Calculated properties

PBE+D3(BJ) run on Al2Ga2InN5 (space group R3m) finished: calculated largest energy gap near the Fermi level = 1.037 eV, calculated energy separation between the highest filled and lowest empty states = 1.037 eV
PBEsol run on In3As2Sb (space group I-4m2) finished: calculated electronic band gap = 0.0 eV
PBE run on AlTlPAs (space group P3m1), (11-20)-oriented surface, 12.3 Å thick (remark: doubtful: it includes the strain energy of another functional's geometry) finished: γ_surf = 0.3 J m⁻²
PBEsol run on Sc2O3 (space group R-3), (11-20)-oriented surface, 5.4 Å thick finished: average distance from each atom to its closest neighbor = 2.008 Å, vertical distance between the film's topmost and bottommost nuclei = 3.971 Å, min. internuclear distance = 1.971 Å
vdW-DF-C09 run on YLaO3 (space group P2_1/m) finished: V/N = 15 Å^3/atom
MACE-MPA-0+D3(BJ) (machine-learned potential) run on MgBaNa2N2O8 (space group P-3) finished: polycrystalline shear modulus in the Voigt-Reuss-Hill approximation = 35.17 GPa, Hill Young's modulus E_H = 89.60 GPa, C11 = 150.8 GPa, C12 = 74.19 GPa, C13 = 38.11 GPa, C33 = 65.02 GPa
HSE06@PBE run on 2H-SiC, (10-10)-oriented surface, 16.1-Å-thick slab passivated with hydrogen finished: calculated electronic band gap = 3.5 eV [experimental value: bulk SiC (2H, P63mc): band gap = 3.3 eV (indirect)]
HSE06 run on ScSb3Se2Te4, titanium replacing antimony (TiSb) (site 2 of 3) in a sheet, 1 of 6 replaced (remark: doubtful) finished: conduction band minimum below the vacuum level = 4.0 eV